Relaxed structures from a DFT study of the reaction TaF5* → TaF4* + F* on Si-terminated TaSi2(10-12) precovered with 6.5 I per nm²

They can include metastable forms and reference structures, such as a clean host or a free molecule. Learned potentials proposed many of the starting structures, and made any amorphous part.

A slab (I10Si60Ta27), relaxed in rev-vdW-DF2 with the first 45 atoms held:
97
Lattice="14.3049 0 0 -4.6427 10.6756 0 0 0 25" pbc="T T F"
Si 10.787 1.638 6
Si 6.519 2.264 6.038
Si -0.298 5.197 6
Si 9.74 5.822 6.038
Si 2.923 8.755 6
Si -1.344 9.381 6.038
Si 13.721 0.529 6.488
Si 2.636 4.087 6.488
Si 5.857 7.646 6.488
Ta 8.317 0.564 6.88
Si 4.068 1.101 6.86
Ta 11.538 4.123 6.88
Si 7.289 4.66 6.86
Ta 0.454 7.681 6.88
Si 10.509 8.218 6.86
Ta 0.257 3.004 7.31
Ta 3.478 6.563 7.31
Ta 6.698 10.121 7.31
Ta 1.67 0.107 7.74
Ta 4.891 3.665 7.74
Ta 8.112 7.224 7.74
Si 9.069 3.049 7.759
Si -2.015 6.607 7.759
Si 1.205 10.166 7.759
Si 12.182 1.921 8.132
Si 1.098 5.48 8.132
Si 4.319 9.038 8.132
Si 6.761 2.045 8.581
Si 2.493 2.671 8.62
Si 9.981 5.604 8.581
Si 5.714 6.229 8.62
Si -1.103 9.162 8.581
Si 8.935 9.788 8.62
Si 9.695 0.936 9.069
Si -1.389 4.494 9.069
Si 1.831 8.053 9.069
Si 0.042 1.508 9.442
Si 3.263 5.067 9.442
Si 6.483 8.625 9.442
Ta 4.291 0.971 9.461
Ta 7.512 4.53 9.461
Ta 10.733 8.088 9.461
Ta 10.536 3.411 9.891
Ta -0.548 6.97 9.891
Ta 2.672 10.528 9.891
Ta 11.951 0.523 10.278
Si 5.055 3.458 10.309
Ta 0.867 4.097 10.3
Si 8.255 6.996 10.317
Ta 4.092 7.635 10.282
Si -2.805 10.579 10.31
Si 8.187 2.313 10.695
Si 11.387 5.868 10.683
Si 0.328 9.431 10.687
Si 2.655 2.441 11.147
Si 1.697 6.645 11.139
Si 4.905 10.186 11.146
Si 12.784 3.061 11.15
Si 9.06 9.536 11.208
Si 5.868 6.021 11.322
Si 5.715 1.315 11.704
Si 8.88 4.886 11.729
Si -2.16 8.417 11.713
Ta 3.468 4.96 11.988
Ta 6.696 8.525 11.993
Ta 0.291 1.433 12.112
Si -0.713 5.459 12.136
Si 10.41 1.877 12.216
Si 2.532 9.001 12.182
Ta 3.302 0.233 12.397
Ta 6.518 3.765 12.416
Ta 9.733 7.333 12.386
Ta 7.951 0.809 12.824
Ta 11.144 4.398 12.809
Ta 0.087 7.949 12.805
Si 12.252 0.402 12.909
Si 4.359 7.526 12.93
Si 4.162 2.689 13.039
Si 1.102 4.093 12.95
Si -3.688 9.788 13.012
Si 7.369 6.295 13.301
Si 8.781 3.149 13.524
Si -2.256 6.692 13.51
Si 0.928 10.268 13.534
Si 2.108 6.522 13.749
Si 5.414 10.192 13.736
Si -1.109 3.115 13.771
I 1.957 1.394 14.68
I 5.374 3.537 15.13
I 9.62 8.653 15.061
I 10.005 4.148 15.509
I -0.964 7.582 15.532
I 7.004 0.209 15.557
I 6.825 6.629 15.797
I 2.569 6.17 16.225
I 6.022 10.414 16.223
I -0.744 3.005 16.318
